Calculated properties

With DFT (PBEsol), we obtain for the (0001) SnGe surface (R-3m, no. 166) (H-terminated 7.2 Å slab) an E_vac − EF of 4.6 eV.
Experiment gives NiO (NaCl type, Fm-3m) a work function of 5.55 eV. With RPBE, we obtain for the (101) surface of NiO (P42/mmc) (9.7 Å film) an E_vac − EF of 4.8 eV.
Calculations on the (11-20) PbSiC2 surface (R3m, no. 160) (8.5 Å thick film) with DFT (PBEsol) yield an E_vac − EF of 4.6 eV.
Experimentally, Sb (rhombohedral, R-3m) has a work function of 4.55 eV. Calculations on the (0001) rhombohedral elemental antimony surface (14.7 Å thick film) with DFT (PBEsol) (remark: doubtful: the k-mesh, or the interpolation on it, may be too coarse) yield an E_vac − EF of 4.2 eV.
Experimentally, the (111) surface of Ag (Fm-3m) has a work function of 4.53 eV (single crystal, (111) face, recommended from several methods). Calculations on the (1 1 1) 3C-metallic silver surface (16.8 Å thick film) with DFT-LDA yield an E_vac − EF of 4.9 eV.
With r2SCAN+D3(BJ), we obtain for the (10-10) anti-CdI2-type disilver monofluoride surface (7.6 Å thick film) an E_vac − EF of 4.7 eV.
With DFT (PBEsol), we obtain for the (010) surface of ZrTi2FeNi2 (P21/m) (8.2 Å film) (remark: doubtful) an E_vac − EF of 4.2 eV.
With BLYP, we obtain for the (1 1 0) B2 AlRu surface (Pm-3m, no. 221) (4.2 Å thick film) an E_vac − EF of 4.4 eV.